Computed values

According to harmonic transition-state theory on RPBE//rev-vdW-DF2, the reaction CCHCH$_{2}$CHCCHCH$_{2}$CO* + O* → CCHCH$_{2}$CHCCCH$_{2}$CO* + OH* on the Ir(111) surface (remark: the barrier may be too low, as DFT didn't follow the whole path) has a log10 of the forward rate constant in s⁻¹ at 200 °C, per site at unit coverages of 1.9, a log10 of the forward rate constant in s⁻¹ at 300 °C, per site at unit coverages of 4.0, a log10 of the forward rate constant in s⁻¹ at 400 °C, per site at unit coverages of 5.5 and a log₁₀(k_−1/s⁻¹), reverse step, per site with θ = 1 for each reacting adsorbate, T = 300 °C of 3.0.

At the harmonic transition-state theory on optB88-vdW//rev-vdW-DF2 level, the reaction SiF2N(CH3)2* → SiFN(CH3)2* + F* on Co/Si-terminated CoSi(100) (remark: the same calculation in rev-vdW-DF2 missed its lab check on barriers) shows a log10 k$_{fwd}$ (s⁻¹) at 200 °C of -0.1, a log10 k$_{fwd}$ (s⁻¹) at 300 °C of 2.1, a log10 k$_{fwd}$ (s⁻¹) at 400 °C of 3.7 and a log₁₀(k_−1/s⁻¹), reverse step, per site with θ = 1 for each reacting adsorbate, T = 300 °C of 10.0.

At the harmonic transition-state theory on r2SCAN+rVV10//rev-vdW-DF2 level, the reaction Hhfac* → hfac* + H* on Rh(111) (Hhfac: hexafluoroacetylacetone (enol), hfac: hexafluoroacetylacetonate) (remark: the same calculation in rev-vdW-DF2 missed its lab check on barriers; the slab's lower magnetic state isn't used) shows a log10 k$_{fwd}$ (s⁻¹) at 200 °C of 5.6, a log10 k$_{fwd}$ (s⁻¹) at 300 °C of 7.0, a log10 k$_{fwd}$ (s⁻¹) at 400 °C of 7.9, a log₁₀(k_−1/s⁻¹), reverse step, per site with θ = 1 for each reacting adsorbate, T = 300 °C of 4.4 and a log10 of the reactive uptake coefficient per gas-surface collision at T = 300 °C of 0.0.

According to harmonic transition-state theory on RPBE//rev-vdW-DF2, the surface reaction AlH(CH$_{3}$)$_{2}$_ads → Al(CH$_{3}$)$_{2}$_ads + H_ads on Al$_{3}$Sc(111), Al/Sc termination has a log10 k$_{fwd}$ (s⁻¹) at 200 °C of 12.9, a log10 k$_{fwd}$ (s⁻¹) at 300 °C of 12.9, a log10 k$_{fwd}$ (s⁻¹) at 400 °C of 12.8, a log₁₀(k_−1/s⁻¹), reverse step, per site with θ = 1 for each reacting adsorbate, T = 300 °C of 10.4 and a log10 of the reactive uptake coefficient per gas-surface collision at T = 300 °C of 0.0.

According to harmonic transition-state theory on rev-vdW-DF2, hydrogen-assisted abstraction MoO$_{2}$Cl$_{2}$* + H* → MoO$_{2}$Cl* + HCl* on Mo(110) precovered with 5.3 H per nm² (surface cell area 1.12 nm²) (remark: this method missed its lab check on clean surfaces' barriers; it may split as it lands; only an estimate, as no saddle converged; may be too fast, as any rise to the separated fragments isn't counted) has a log10 of the forward rate constant in s⁻¹ at 200 °C, per site at unit coverages of -16.0, a log10 of the forward rate constant in s⁻¹ at 300 °C, per site at unit coverages of -10.5 and a log10 of the forward rate constant in s⁻¹ at 400 °C, per site at unit coverages of -6.6.

At the harmonic transition-state theory on optB88-vdW//rev-vdW-DF2 level, cleavage of hydrogen from surface-bound SiH$_{2}$F, with SiHF and H both staying adsorbed, on NiSi$_{2}$(111) terminated by silicon (remark: the same calculation in rev-vdW-DF2 missed its lab check on barriers) shows a log10 k$_{fwd}$ (s⁻¹) at 200 °C of 4.6, a log10 k$_{fwd}$ (s⁻¹) at 300 °C of 5.9, a log10 k$_{fwd}$ (s⁻¹) at 400 °C of 6.8 and a log₁₀(k_−1/s⁻¹), reverse step, per site with θ = 1 for each reacting adsorbate, T = 300 °C of 6.9.

According to harmonic transition-state theory on r2SCAN+rVV10//rev-vdW-DF2, the reaction Ru(tmm)(CO)3* → Ru(CO)3* + tmm* on Ru(0001) precovered with 3.1 tmm per nm² (1.59 nm² cell, tmm: trimethylenemethane) (remark: the same calculation in rev-vdW-DF2 missed its lab check on clean surfaces' barriers; only an estimate, as no saddle converged; may be too fast, as any rise to the separated fragments isn't counted) has a log10 k$_{fwd}$ (s⁻¹) at 200 °C of -8.8, a log10 k$_{fwd}$ (s⁻¹) at 300 °C of -5.8, a log10 k$_{fwd}$ (s⁻¹) at 400 °C of -3.6 and a log10 of the reactive uptake coefficient at 300 °C, excluding site blocking by the layer of -18.2.

According to harmonic transition-state theory on optB88-vdW//rev-vdW-DF2, the reaction Ir(acac)3* → Ir(CH3C(O)CHC(CH2)O)(acac)2* + H* on Al/Ir-terminated IrAl(110) (acac: acetylacetonate) (remark: the same calculation in rev-vdW-DF2 missed its lab check on barriers) has a log10 k$_{fwd}$ (s⁻¹) at 200 °C of 7.0, a log10 k$_{fwd}$ (s⁻¹) at 300 °C of 8.1, a log10 k$_{fwd}$ (s⁻¹) at 400 °C of 8.9, a log₁₀(k_−1/s⁻¹), reverse step, per site with θ = 1 for each reacting adsorbate, T = 300 °C of -3.4 and a log10 of the reactive uptake coefficient per gas-surface collision at T = 300 °C of -1.0.

According to harmonic transition-state theory on rev-vdW-DF2, the reaction Ni(tmeda)Cl2* → Ni(CH3N(CH2)CH2CH2N(CH3)CH3)Cl2* + H* on Al/Ni-terminated NiAl(110) precovered with 6.1 Cl per nm² (1.64 nm² cell, tmeda: tetramethylethylenediamine) (remark: this method missed its lab check on clean surfaces' barriers; the search may have missed a lower arrangement of the layer; the barrier may be too low, as DFT didn't follow the whole path; may be too fast, as any rise to the separated fragments isn't counted) has a log10 k$_{fwd}$ (s⁻¹) at 200 °C of 2.0, a log10 k$_{fwd}$ (s⁻¹) at 300 °C of 4.0 and a log10 k$_{fwd}$ (s⁻¹) at 400 °C of 5.5.

At the harmonic transition-state theory on rev-vdW-DF2 level, cleavage of fluorine from surface-bound SiCl$_{3}$F, with SiCl$_{3}$ and F both staying adsorbed, on Mo$_{3}$Si(110) terminated by silicon (remark: this method missed its lab check on barriers; DFT didn't follow the whole path) shows a log10 k$_{fwd}$ (s⁻¹) at 200 °C of 7.6, a log10 k$_{fwd}$ (s⁻¹) at 300 °C of 8.3, a log10 k$_{fwd}$ (s⁻¹) at 400 °C of 8.9, a log₁₀(k_−1/s⁻¹), reverse step, per site with θ = 1 for each reacting adsorbate, T = 300 °C of 0.8 and a log10 of the reactive uptake coefficient per gas-surface collision at T = 300 °C of -4.5.

At the harmonic transition-state theory on r2SCAN+rVV10//rev-vdW-DF2 level, the reaction CH$_{3}$NH$_{2}$* → CH$_{3}$* + NH$_{2}$* on Si-terminated PtSi(011) (axes b < a < c) (remark: the same calculation in rev-vdW-DF2 missed its lab check on barriers) shows a log10 k$_{fwd}$ (s⁻¹) at 200 °C of -4.7, a log10 k$_{fwd}$ (s⁻¹) at 300 °C of -1.5, a log10 k$_{fwd}$ (s⁻¹) at 400 °C of 0.7, a log₁₀(k_−1/s⁻¹), reverse step, per site with θ = 1 for each reacting adsorbate, T = 300 °C of -16.6 and a log10 of the reactive uptake coefficient per gas-surface collision at T = 300 °C of -3.6.

According to harmonic transition-state theory on r2SCAN+rVV10//rev-vdW-DF2, the reaction Ru(Cp)* → Ru* + (Cp)* on Al-terminated RuAl(100) (remark: the same calculation in rev-vdW-DF2 missed its lab check on barriers; no saddle, and the path may rise further) has a log10 k$_{fwd}$ (s⁻¹) at 200 °C of -5.0, a log10 k$_{fwd}$ (s⁻¹) at 300 °C of -1.7, a log10 k$_{fwd}$ (s⁻¹) at 400 °C of 0.7 and a log₁₀(k_−1/s⁻¹), reverse step, per site with θ = 1 for each reacting adsorbate, T = 300 °C of 13.1.

At the harmonic transition-state theory on rev-vdW-DF2 level, the surface reaction CH$_{2}$CH_ads → C$_{2}$H$_{2}$_ads + H_ads on RhAl(110), Al/Rh termination (remark: this method missed its lab check on barriers) shows a log10 k$_{fwd}$ (s⁻¹) at 200 °C of 6.7, a log10 k$_{fwd}$ (s⁻¹) at 300 °C of 7.8, a log10 k$_{fwd}$ (s⁻¹) at 400 °C of 8.6 and a log₁₀(k_−1/s⁻¹), reverse step, per site with θ = 1 for each reacting adsorbate, T = 300 °C of 3.4.

According to harmonic transition-state theory on RPBE//rev-vdW-DF2, the reaction Me-amd* → CH3CNCH3* + CH3N* on Si-terminated MnP-type RhSi(011) (axes b < a < c) (Me-amd: N,N'-dimethylacetamidinate) has a log10 k$_{fwd}$ (s⁻¹) at 200 °C of -1.6, a log10 k$_{fwd}$ (s⁻¹) at 300 °C of 1.0, a log10 k$_{fwd}$ (s⁻¹) at 400 °C of 2.7 and a log₁₀(k_−1/s⁻¹), reverse step, per site with θ = 1 for each reacting adsorbate, T = 300 °C of 9.6.

At the harmonic transition-state theory on RPBE//rev-vdW-DF2 level, the reaction AlH2I* → AlHI* + H* on Al-terminated Al3Ta(110) shows a log10 k$_{fwd}$ (s⁻¹) at 200 °C of 6.5, a log10 k$_{fwd}$ (s⁻¹) at 300 °C of 7.8, a log10 k$_{fwd}$ (s⁻¹) at 400 °C of 8.8 and a log10 of the reactive uptake coefficient per gas-surface collision at T = 300 °C of 0.0.

At the harmonic transition-state theory on RPBE//rev-vdW-DF2 level, the reaction cyclo[CH2CH2CH2CHCHCH]* → chd* + H* on Si-terminated tetragonal MoSi2(112) (chd: 1,3-cyclohexadiene) (remark: the barrier may be too low, as DFT didn't follow the whole path) shows a log10 k$_{fwd}$ (s⁻¹) at 200 °C of 6.4, a log10 k$_{fwd}$ (s⁻¹) at 300 °C of 7.8, a log10 k$_{fwd}$ (s⁻¹) at 400 °C of 8.7 and a log₁₀(k_−1/s⁻¹), reverse step, per site with θ = 1 for each reacting adsorbate, T = 300 °C of 4.4.

According to harmonic transition-state theory on RPBE//rev-vdW-DF2, C$_{2}$H$_{6}$_ad → 2 CH$_{3}$_ad on Al/Co-terminated CoAl(110) (remark: only an estimate, as no saddle converged; the reactant is unbound in this method, so this means little) has a log10 k$_{fwd}$ (s⁻¹) at 200 °C of -17.3, a log10 k$_{fwd}$ (s⁻¹) at 300 °C of -12.4 and a log10 k$_{fwd}$ (s⁻¹) at 400 °C of -8.8.

At the harmonic transition-state theory on r2SCAN+rVV10//rev-vdW-DF2 level, the surface reaction Ti(NH$_{2}$)I$_{4}$_ads → Ti(NH)I$_{4}$_ads + H_ads on TiN(100), N/Ti termination (remark: the same calculation in rev-vdW-DF2 missed its lab check on barriers) shows a log10 k$_{fwd}$ (s⁻¹) at 200 °C of 1.1, a log10 k$_{fwd}$ (s⁻¹) at 300 °C of 3.1, a log10 k$_{fwd}$ (s⁻¹) at 400 °C of 4.6 and a log₁₀(k_−1/s⁻¹), reverse step, per site with θ = 1 for each reacting adsorbate, T = 300 °C of 6.7.

At the harmonic transition-state theory on rev-vdW-DF2 level, the reaction AlH(CH3)2Br* + TiBr3* → Ti(CH3)Br3* + AlH(CH3)Br* on Al-terminated γ-TiAl(110) (remark: this method missed its lab check on barriers; a bond is so stretched that an adsorbate may be little more than its pieces; the path may rise further; the barrier may be far too high, as the path may not begin at the reactant's lowest pose; only an estimate, as no saddle converged) shows a log10 of the forward rate constant in s⁻¹ at 200 °C, per site at unit coverages of 7.6, a log10 of the forward rate constant in s⁻¹ at 300 °C, per site at unit coverages of 8.3 and a log10 of the forward rate constant in s⁻¹ at 400 °C, per site at unit coverages of 8.8.

According to harmonic transition-state theory on r2SCAN+rVV10//rev-vdW-DF2, CH$_{3}$NH* → CH$_{2}$NH* + H* on Co(0001) (remark: the same calculation in rev-vdW-DF2 missed its lab check on barriers) has a log10 k$_{fwd}$ (s⁻¹) at 200 °C of 7.9, a log10 k$_{fwd}$ (s⁻¹) at 300 °C of 8.8, a log10 k$_{fwd}$ (s⁻¹) at 400 °C of 9.4 and a log₁₀(k_−1/s⁻¹), reverse step, per site with θ = 1 for each reacting adsorbate, T = 300 °C of 6.9.

According to harmonic transition-state theory on RPBE//rev-vdW-DF2, Mo(NH)Cl$_{2}$(ad) → Mo(NH)Cl(ad) + Cl(ad) on β-Mo$_{2}$N(001) (Mo/N-terminated) has a log10 k$_{fwd}$ (s⁻¹) at 200 °C of 12.4, a log10 k$_{fwd}$ (s⁻¹) at 300 °C of 12.4, a log10 k$_{fwd}$ (s⁻¹) at 400 °C of 12.4 and a log₁₀(k_−1/s⁻¹), reverse step, per site with θ = 1 for each reacting adsorbate, T = 300 °C of 9.4.

At the harmonic transition-state theory on r2SCAN+rVV10//rev-vdW-DF2 level, the reaction SiHF* → SiH* + F* on Ni-terminated δ-Ni2Si(100) (axes b < a < c) (remark: the same calculation in rev-vdW-DF2 missed its lab check on barriers) shows a log10 k$_{fwd}$ (s⁻¹) at 200 °C of -2.8, a log10 k$_{fwd}$ (s⁻¹) at 300 °C of -0.1, a log10 k$_{fwd}$ (s⁻¹) at 400 °C of 1.8 and a log₁₀(k_−1/s⁻¹), reverse step, per site with θ = 1 for each reacting adsorbate, T = 300 °C of 5.9.

At the harmonic transition-state theory on rev-vdW-DF2 level, the reaction Hf(cyclo[CCHCHCHCH])* → Hf* + cyclo[CCHCHCHCH]* on Si-terminated HfSi(210) (axes b < c < a) (remark: this method missed its lab check on barriers) shows a log10 k$_{fwd}$ (s⁻¹) at 200 °C of -14.8, a log10 k$_{fwd}$ (s⁻¹) at 300 °C of -9.9, a log10 k$_{fwd}$ (s⁻¹) at 400 °C of -6.4 and a log₁₀(k_−1/s⁻¹), reverse step, per site with θ = 1 for each reacting adsorbate, T = 300 °C of 0.9.

At the harmonic transition-state theory on RPBE//rev-vdW-DF2 level, the elementary step SiFCH₃* → SiCH₃* + F* at the Ni/Si-terminated (111) surface of NiSi shows a log10 k$_{fwd}$ (s⁻¹) at 200 °C of 5.1, a log10 k$_{fwd}$ (s⁻¹) at 300 °C of 6.4, a log10 k$_{fwd}$ (s⁻¹) at 400 °C of 7.3 and a log₁₀(k_−1/s⁻¹), reverse step, per site with θ = 1 for each reacting adsorbate, T = 300 °C of -0.1.

According to harmonic transition-state theory on rev-vdW-DF2, the reaction SiHI3* → SiI3* + H* on Ru/Si-terminated CsCl-type RuSi(110) (remark: this method missed its lab check on barriers; the path may rise further; it probably has a faster way to split; only an estimate, as no saddle converged) has a log10 k$_{fwd}$ (s⁻¹) at 200 °C of 11.1, a log10 k$_{fwd}$ (s⁻¹) at 300 °C of 11.4, a log10 k$_{fwd}$ (s⁻¹) at 400 °C of 11.6, a log₁₀(k_−1/s⁻¹), reverse step, per site with θ = 1 for each reacting adsorbate, T = 300 °C of -2.5 and a log10 of the reactive uptake coefficient per gas-surface collision at T = 300 °C of 0.0.

At the harmonic transition-state theory on rev-vdW-DF2 level, *CH$_{3}$CHCH$_{2}$ → *CH$_{3}$CCH$_{2}$ + *H on t-WSi$_{2}$(112) (tetragonal phase, Si-terminated) (remark: this method missed its lab check on barriers) shows a log10 k$_{fwd}$ (s⁻¹) at 200 °C of 1.4, a log10 k$_{fwd}$ (s⁻¹) at 300 °C of 3.4, a log10 k$_{fwd}$ (s⁻¹) at 400 °C of 4.9, a log₁₀(k_−1/s⁻¹), reverse step, per site with θ = 1 for each reacting adsorbate, T = 300 °C of 1.6 and a log10 of the reactive uptake coefficient per gas-surface collision at T = 300 °C of -3.3.

According to harmonic transition-state theory on rev-vdW-DF2, Ti(C$_{2}$H$_{5}$)Cl$_{3}$(a) + H(a) → TiCl$_{3}$(a) + C$_{2}$H$_{6}$(a) on Al$_{3}$Ti(110) (Al-terminated) (remark: this method missed its lab check on barriers) has a log10 of the forward rate constant in s⁻¹ at 200 °C, per site at unit coverages of 4.7, a log10 of the forward rate constant in s⁻¹ at 300 °C, per site at unit coverages of 6.3, a log10 of the forward rate constant in s⁻¹ at 400 °C, per site at unit coverages of 7.4 and a log₁₀(k_−1/s⁻¹), reverse step, per site with θ = 1 for each reacting adsorbate, T = 300 °C of 2.5.